Simulation summary

[r2SCAN+rVV10] C13H10FNO4S (Pc, no. 7): ΔE(VB1–VB2) = 0.00 eV